First-principles data

* elemental silicon, Ta_i center, charge +1, spin 1, about C3v symmetry, nucleus: Si with 4 Si at 2.35 to 2.36 Å, 4.52 Å from the atom with the most spin, mean of 3 alike: DD-PBE0 on HSE06 geometries (remark: the ground state is unsure; sensitive to the k-mesh) net spin on the atom (in its Voronoi cell) 0.006 electrons